{"compound": "ordered Mg0.25Hg0.25Zn0.5Te0.25Se0.75", "space_group": "Cc, No. 9", "method": "PET-OMAD-S+D3(BJ) (machine-learned potential)", "transverse sound velocity v_t of the polycrystalline aggregate [km/s]": 1.730, "Debye temperature (elastic) [K]": 197.5}
{"compound": "In2Al4As5Sb", "space_group": "P3m1", "method": "TASK", "harmonic average of the effective mass of holes over crystal directions [m_e]": 0.305}
{"compound": "V2Au3", "space_group": "I4/mmm, No. 139", "method": "PET-MAD-S 1.6 (machine-learned potential)", "volume per atom [A^3/atom]": 15.7}
{"compound": "Pt2CoAl4", "space_group": "P4/mmm, No. 123", "method": "HSE06 hybrid DFT", "bulk modulus B_0 [GPa]": 157}
{"compound": "Ca2BiSbO6", "space_group": "R-3, No. 148", "method": "HSE06+BSE", "power reflection coefficient at 589 nm [%]": 15.59, "optical constant n at 589 nm": 2.305}
{"compound": "KSbTe2", "space_group": "R3m, No. 160", "system": "at the lattice parameters of RbSbTe2", "method": "DFT (PBEsol)", "calculated E_g [eV]": 0.57}
{"compound": "In3Y4Fe2", "space_group": "P2/m", "method": "DFT (PBEsol)", "remark": "without LO-TO splitting", "ω_max(Γ) [cm^-1]": 280}
{"compound": "SnGe4S3Te2", "space_group": "R3m", "system": "+0.8% biaxial strain in the (0001) plane", "method": "DFT-LDA", "remark": "doubtful: it relaxed to a cell whose proportions differ from the given one's by over 8%", "volume per atom [A^3/atom]": 23.0}
{"compound": "K2CaTiSe4", "space_group": "P-1, No. 2", "system": "P2/m ordering", "method": "DFT (PBEsol)", "remark": "doubtful: the gap is so narrow that the bands may be crossed or inverted", "calculated E_g [eV]": 0.05}
{"compound": "CrAsSiO", "space_group": "Pmmn", "system": "spins up-up-down-down", "method": "DFT (PBEsol)", "calculated E_g [eV]": 0.00}
{"compound": "Ga3B4N4P3", "space_group": "R3m, No. 160", "system": "at 3 GPa", "method": "r²SCAN+rVV10", "cell length a [Å]": 2.958, "unit-cell parameter c [Å]": 60.83, "volumetric mass density [g/cc]": 4.339, "mean nearest-neighbor separation [Å]": 1.803, "shortest bond length from P to its first coordination sphere [Å]": 1.853, "largest P–ligand distance in the first coordination shell [Å]": 1.955}
{"compound": "Sr2SnBi2", "space_group": "Immm, No. 71", "method": "HSE06 hybrid DFT", "density of states within about 0.2 eV of the Fermi energy [states/eV per atom]": 0.321}
{"compound": "AgCuHgGeS4", "space_group": "I-4, No. 82", "system": "-3% [100] uniaxial strain, lateral dimensions fixed", "method": "HSE06 hybrid DFT", "calculated direct band gap [eV]": 1.221, "ΔE vs. the undeformed cell [meV per atom]": 5.747, "σ (uniaxial, tension positive) [GPa]": -2.720}
{"compound": "C10H8I2N2Pt", "space_group": "C2/c", "method": "r²SCAN+D3(BJ)", "shortest bond length from N to its first coordination sphere [Å]": 1.342, "largest N–ligand distance in the first coordination shell [Å]": 1.361}
{"compound": "CdMnTe2", "space_group": "R3m", "method": "DFT (PBEsol)", "remark": "not the ground state", "softest optical mode frequency at q = 0 (negative if unstable) [cm^-1]": 30.90}
{"compound": "Ta2Cd", "space_group": "I4/mmm", "method": "AM05", "volume per atom [A^3/atom]": 18.5}
{"compound": "ordered In0.25Al0.75P0.25Sb0.75", "space_group": "Pmm2, No. 25", "method": "SOGGA11", "bulk modulus B_0 [GPa]": 58}
{"compound": "Ru3Ni", "space_group": "Pmm2, No. 25", "method": "LAK", "density of states within about 0.2 eV of the Fermi energy [states/eV per atom]": 0.975, "Fermi velocity averaged over the Fermi surface [10⁵ m/s]": 3.672}
{"compound": "Kr", "space_group": "Fm-3m, No. 225", "method": "rVV10", "G_VRH [GPa]": 2.80, "Young's modulus (Voigt–Reuss–Hill average) [GPa]": 7.18, "stiffness matrix element C11 [GPa]": 7.59, "stiffness matrix element C12 [GPa]": 4.54, "stiffness matrix element C44 [GPa]": 4.18}
{"compound": "C7H8S", "space_group": "P21, No. 4", "system": "+1.2% (010) biaxial strain", "method": "r²SCAN+D4", "electron effective mass m* [m_e]": 1.41}
{"compound": "SiC2N4", "space_group": "Pn-3m, No. 224", "method": "r²SCAN+rVV10", "volume per atom [A^3/atom]": 20.9}
{"compound": "TiGa2", "space_group": "Cmmm", "system": "+1.2% uniaxial strain along [010]", "method": "DFT (PBEsol)", "density of states within about 0.2 eV of the Fermi energy [states/eV per atom]": 0.419, "ΔE vs. the undeformed cell [meV per atom]": 0.925, "σ (uniaxial, tension positive) [GPa]": 2.002}
{"compound": "BiSbSe4", "space_group": "C2/m, No. 12", "method": "HSE12s", "calculated E_g [eV]": 0.00}
{"compound": "Nb4O5", "space_group": "P42/nmc, No. 137", "system": "-0.8% (110) biaxial strain", "method": "PBEsol+DMFT", "largest screened d-shell local moment in the paramagnetic phase [μB]": 0.093, "max. d-shell μ_inst [μB]": 1.575, "quasiparticle mass renormalization": 1.137}
{"compound": "LaPtAuCd2", "space_group": "P4/nmm, No. 129", "method": "DFT (PBEsol)", "volume per atom [A^3/atom]": 22.1}
{"compound": "Bi2Ge2O7", "space_group": "Fd-3m", "system": "+1.2% uniaxial strain along [001]", "method": "r2SCAN meta-GGA", "remark": "doubtful", "harmonic average of the effective mass of holes over crystal directions [m_e]": 2.582}
{"compound": "CsKCu2C4", "space_group": "P4/mmm", "system": "+1.5% biaxial strain in the (001) plane", "method": "HSE06 hybrid DFT", "cell length a [Å]": 4.708, "unit-cell parameter c [Å]": 19.82, "volumetric mass density [g/cc]": 2.625, "mean nearest-neighbor separation [Å]": 1.932, "shortest bond length from Cs to its first coordination sphere [Å]": 3.386, "largest Cs–ligand distance in the first coordination shell [Å]": 3.387}
{"compound": "Ca2ZnNSb", "space_group": "P21/m, No. 11", "system": "-0.5% (100) biaxial strain", "method": "PET-OMAD-S (machine-learned potential)", "volume per atom [A^3/atom]": 21.1}
{"compound": "Pb3HgS4", "space_group": "P4/mmm, No. 123", "method": "HSE06 hybrid DFT", "density of states within about 0.2 eV of the Fermi energy [states/eV per atom]": 0.029}
{"compound": "AlAuB4", "space_group": "P6/mmm, No. 191", "system": "at 9 GPa", "method": "MS2", "density of states within about 0.2 eV of the Fermi energy [states/eV per atom]": 0.116}
{"compound": "Cd4SnS3Se2", "space_group": "I4/mmm, No. 139", "system": "at 1 GPa", "method": "DFT (PBEsol)", "volume per atom [A^3/atom]": 21.3}
{"compound": "ordered Cd0.6Mg0.4S0.2Te0.8", "space_group": "Cm, No. 8", "method": "r²SCAN+rVV10", "remark": "doubtful: it includes the strain energy of another functional's geometry", "heat of formation [eV per atom]": -0.78}